| Crystal | System | Theory | Remark | Result |
|---|---|---|---|---|
| a shorted capacitor of polar (Pca21) Hf0.5Zr0.5O2 (001) between Ti-ended TiN(111) electrodes | 8 cation planes thick, ordered alloy, rock-salt TiN strained to fit the film, abrupt single-domain model, polarization counted from cubic fluorite, with 1/2 O removed and 1/2 N added for each outermost cation at its top interface, polarized away from the top interface | PBEsol on r2SCAN+rVV10 geometries | not checked against measurements; the film became distorted at an interface; the reference film became distorted at an interface | shift of the top interface's electron barrier from the stoichiometric interface's 0.18 eV |
| reaction 2 Al(CH3)3(g) + WO2Cl2(g) → W(s) + 2 AlCl(g) + 2 CO(g) + 3 H2(g) + 4 CH3(g) | - | ωB97M-V with measured sublimation enthalpies | this method missed its lab check | reaction enthalpy at 298 K 10.80 eV |
| hydroxylated α-Al2O3(1-102), with 4.1 terminal OH and 4.1 bridging OH per nm² | Cl atom (bonded to Hf; accepting an H bond from O; one of 2 alike) of intact adsorbed HfCl4, coverage 0.82 per nm² | HSE06 ΔSCF on r2SCAN+rVV10 geometries | not checked against measurements; a bond of the surface opens | core-level Cl 2p3/2 binding-energy shift (relative to Cl bonded to Hf in gaseous HfCl4) -3.30 eV |
| the aqueous equilibrium [Zr(C3H2O4)2(H2O)4] ⇌ [Zr(C3H2O4)2(OH)(H2O)2]⁻ + H2O + H⁺ | ligand, in any protonation state: malonate | r2SCAN-D4/SMD//B3LYP-D4 with no outer waters and a literature proton hydration energy | the same calculation in ωB97M-V/SMD missed its lab check; the method's mean absolute error on like measurements is 4.0 log units | pKa at 25 °C -1.0 |
| amorphous In-Ga oxide (In:Ga = 2:1) | O atom (bonded to 3 In; 3.52 Å from the defect) at interstitial H (charge -1; as H on metal; nearest metals In at 1.9 Å, In at 1.9 Å, Ga at 2.3 Å, In at 3.2 Å and Ga at 3.3 Å) | r2SCAN | such values missed their lab check; a learned potential made the glass; usually not the lowest form at this charge | quadrupole coupling C_Q of ¹⁷O 5.25 MHz; field-gradient asymmetry η 0.37 |
| clean Ni(111) | surface Ni atom (bonded to 9 Ni, and to Zn of the adsorbate; level with the adsorbate-free surface's top heavy atom; one of 3 alike) beside the adsorbed product of the step ZnEt2 → ZnEt* + Et*, θ = 1.20 nm⁻² | r2SCAN+rVV10 | the product may have lower forms | shortest bond length Ni-Ni 2.40 Å; longest bond length Ni-Ni 2.46 Å; bond length Ni-Zn (to the adsorbate) 2.45 Å |
| a-In–Ga–Zn–O with cation ratio In:Ga:Zn = 10:1:1 | In atom (bonded to 5 O; 2.89 Å from the defect) (the higher in coupling of 2 such) at interstitial H (charge -1; as H on metal; nearest metals In at 1.8 Å, Ga at 2.3 Å, In at 2.9 Å, In at 2.9 Å and In at 3.7 Å) | HSE06 on r2SCAN geometries | such values missed their lab check, which had only other elements; a learned potential made the glass; usually not the lowest form at this charge; the sign means little, as η is near 1 | quadrupole coupling C_Q of ¹¹⁵In -221 MHz |
| Hf0.75Zr0.25O2:Al (Pca2₁, 6.25% cation-site substitution, 1.56% of O sites vacant for charge balance) | zero external stress, single Hf23Zr7Al2O63 SQS cell, lowest-lying free (unconstrained) switching path found, 32-f.u. cell | HSE06 on r2SCAN+rVV10 geometries | not checked against measurements | switching barrier 29.0 meV per formula unit |
| gaseous Cu(O2CH) | name: (formato)copper | binary-encounter-Bethe (BEB) theory on G0W0 levels//ωB97X-D3(BJ) | not checked against measurements | total electron-impact ionization cross section at 70 eV 8.76 Å²; total electron-impact ionization cross section at 100 eV 9.21 Å²; total electron-impact ionization cross section at 200 eV 8.51 Å²; total electron-impact ionization cross section at 500 eV 5.85 Å²; total electron-impact ionization cross section at 1000 eV 3.82 Å² |
| an O vacancy with added 2 H near the interface of Al2O3 on 4H-SiC(0001) | 0.8 Å into the amorphous Al2O3 from interface 1, the Si face, (0001), of 4H-SiC against Al2O3 | r2SCAN | one site in one model; this method missed its lab check | Si-H bond length (charge state +2) 1.537 Å; harmonic Si-H stretch wavenumber (charge state +2) 1910 cm-1; anharmonic Si-H stretch wavenumber (charge state +2) 1841 cm-1; harmonic Si-D stretch wavenumber (charge state +2) 1375 cm-1; anharmonic Si-D stretch wavenumber (charge state +2) 1338 cm-1 |
| MoO2Cl2 on the fluorinated rutile GeO2(110) surface carrying 5.6 terminal and 5.6 bridging F atoms per nm² | undissociated, 0.93 molecules/nm² | RPBE-D3//r2SCAN+rVV10 | not checked against measurements; depends on the slab's thickness; at best metastable, as a reacted form is lower in r2SCAN+rVV10 | adsorption energy (negative if bound) -0.39 eV |
| bare GaAs(110) surface | surface As atom (bonded to 3 Ga, and to Ti of the adsorbate; 0.2 Å below the adsorbate-free surface's top heavy atom) beside intact adsorbed Ti(NMe2)4, θ = 0.74 nm⁻² | r2SCAN ΔSCF on r2SCAN+rVV10 geometries | its lab check passed, but had no case like this | core-level As 3d5/2 binding-energy shift (relative to the substrate's own line) -0.48 eV; initial-state part of the As 3d5/2 shift (relative to the substrate's own line) -0.60 eV; final-state (screening) part of the As 3d5/2 shift (relative to the substrate's own line) 0.12 eV |